calcium magnesium iridium phosphide Ca₂MgIr₄P₃ (space group P4̄m2); DFT (r2SCAN); stiffness matrix element C11 227 GPa; stiffness matrix element C12 128 GPa; stiffness matrix element C13 122 GPa; stiffness matrix element C33 237 GPa; stiffness matrix element C44 63.4 GPa; stiffness matrix element C66 93.7 GPa
NiN₂S₂ (space group C2/m); r²SCAN+rVV10 (remark: elastically unstable); stiffness matrix element C11 113 GPa; stiffness matrix element C12 30.2 GPa; stiffness matrix element C13 6.2 GPa; stiffness matrix element C22 112 GPa; stiffness matrix element C23 5.7 GPa; stiffness matrix element C33 13.1 GPa